First-principles data

cubic GaAg2Mg (Fm-3m, #225); DFT (r2SCAN); formation energy: -0.12 eV/atom
tetragonal Zr3MgN4 (I4/mmm, #139); DFT (r2SCAN); elastic constant (C11): 507 GPa; elastic constant (C12): 120 GPa; elastic constant (C13): 110 GPa; elastic constant (C33): 471 GPa; elastic constant (C44): 160 GPa; elastic constant (C66): 168 GPa